Computed values

| Compound | Symmetry | Case | Theory | Result |
|---|---|---|---|---|
| HgAgPd4Y(010) | #65 | slab: large | RPBE | DFT-RPBE adsorption energy E_ads of O 2.59 eV |
| LaPd6Sn | P4/mmm | (114) surface | RPBE | DFT-RPBE adsorption energy E_ads of O 0.31 eV; DFT-RPBE CO adsorption energy -1.38 eV; difference in adsorption energy (O minus CO) calculated with the RPBE functional 1.69 eV |
| MnPdAu | P1 | (001) surface, slab: large | RPBE | DFT-RPBE adsorption energy E_ads of O 1.00 eV |
| mitrofanovite Pt3Te4(0001) | - | - | RPBE | DFT-RPBE adsorption energy E_ads of O 2.01 eV; DFT-RPBE CO adsorption energy -0.01 eV; difference in adsorption energy (O minus CO) calculated with the RPBE functional 2.02 eV |
| W3NaC2N2(0001) | #160 | - | RPBE | DFT-RPBE adsorption energy E_ads of O 0.71 eV |
| MnCo5Pt4 | C2 | (001) surface, slab: large | RPBE | DFT-RPBE adsorption energy E_ads of O 0.75 eV |
| Sn7Au8Co6Nb7(001) | #38 | - | RPBE | DFT-RPBE adsorption energy E_ads of O 2.22 eV; DFT-RPBE OOH adsorption energy 4.46 eV; difference in adsorption energy (O minus OOH) calculated with the RPBE functional -2.24 eV |
| CoLuSi(101) | #62 | - | RPBE | DFT-RPBE adsorption energy E_ads of O -1.81 eV; DFT-RPBE NH2 adsorption energy -0.96 eV; difference in adsorption energy (O minus NH2) calculated with the RPBE functional -0.85 eV |
| IrNd2La(010) | #62 | - | RPBE | DFT-RPBE adsorption energy E_ads of O -2.84 eV; DFT-RPBE adsorption energy E_ads of N -1.79 eV; ΔE_N* − ΔE_O* (RPBE) 1.05 eV |
| ZrGaSe(001) | #129 | slab: large | RPBE | DFT-RPBE adsorption energy E_ads of O 1.02 eV |
| Rh2Mn2Sb(001) | #129 | - | RPBE | DFT-RPBE adsorption energy E_ads of O 1.05 eV; DFT-RPBE CO adsorption energy -0.51 eV; difference in adsorption energy (O minus CO) calculated with the RPBE functional 1.57 eV |
| In5Te | #8 | - | RPBE | DFT-RPBE adsorption energy E_ads of O 0.37 eV; DFT-RPBE CO adsorption energy -0.03 eV; difference in adsorption energy (O minus CO) calculated with the RPBE functional 0.39 eV |